With RPBE, we obtain for the (001) facet of tetragonal NbS2 (I41/amd, No. 141) (film thickness 7.2 Å) (remark: doubtful) an average DOS within approximately ±0.2 eV of the Fermi level of 0.318 states/eV per atom.
With GGA-PBE, we obtain for tetragonal FeCdO2 (I4122, No. 98) a formation energy of -0.91 eV atom⁻¹.
Calculations on an ultrathin sheet of tetragonal AuBr (P42/ncm, No. 138) (3-layer-thick film) with SCAN yield a calculated energy gap of 1.71 eV.
With PBE+D3(BJ), we obtain for a sheet of PtS2 (P-3m1) (3 layers) a CBM depth below vacuum of 4.84 eV.
With GGA-PBEsol, we obtain for V(N)[0] (site 3 of 4) in monoclinic SnGe2Si3N8 (C2, No. 5) (vs. pure elements, 28 atoms/cell) a formation enthalpy of 2.01 eV.
Calculations on a (001)-oriented film of Mo2W (thickness ≈ 13 Å, indexed as {110} in the underlying cubic cell) with r²SCAN yield a work function φ of 4.57 eV.
With GGA-PBEsol, we obtain for MoGe2 (Pnma) an average DOS within approximately ±0.4 eV of the Fermi level of 0.154 states/eV per atom.
With EAM (force field), we obtain for the (001) facet of monoclinic CuCo2 (P2/m, No. 10) (film thickness 12.3 Å) a surface energy of 1.69 J/m².